Simulation summary

| crystal | case | functional | remark | segregation energy from a substitutional site in bulk MoSi2 (negative if bound) [eV] |
|---|---|---|---|---|
| silicon substituted for molybdenum at the (103)[010] symmetrical tilt grain boundary in C11b-structured MoSi2 | substituting on the most open Mo site, one antisite atom per 0.99 nm² | DFT (r2SCAN) | not checked against measurements | -0.86 |